Simulation summary

epsilon-vanadyl phosphate (No. 9) was studied in r²SCAN (remark: signs depend on the cell's orientation), where its piezoelectric stress coefficient (e11) equals 0.25 C/m², its piezoelectric stress coefficient (e12) equals -0.05 C/m², its piezoelectric stress coefficient (e13) equals 0.16 C/m², its piezoelectric stress coefficient (e15) equals 0.36 C/m², its piezoelectric stress coefficient (e24) equals 0.04 C/m² and its piezoelectric stress coefficient (e26) equals 0.01 C/m².

Within r2SCAN+rVV10, Hf₂TeS₆ (No. 12) (T/K = 300) is found to have a cubic forces at classical thermal displacements percent of harmonic of 17, a four phonon percent of heat carrying phonons scattering of 15 and a tunnelling percent of conductivity of 6.

Ag₃IrF₇ (No. 8) was studied in HSE06, where its electronic permittivity equals 3.10, its refractive index equals 1.76, its birefringence equals 0.090, its reflectance below the gap equals 0.076 and its electronic polarisability equals 15.7 Å³ per formula unit.

hexagonal dinickel phosphide was studied in r²SCAN (remark: without LO-TO splitting), where its highest zone-center phonon frequency equals 416 cm-1.